First-principles data

crystal & system & method & formed H-N bond length in the final state (FS) [Å] & formed N-Ga bond length in the final state (FS) [Å] \\
\hline
clean GaN(10$\bar{1}$0) & reaction NH3 → NH2* + H* (dissociative adsorption), periodic surface cell, 0.99 nm² & r2SCAN+rVV10 & 1.04 & 1.90 \\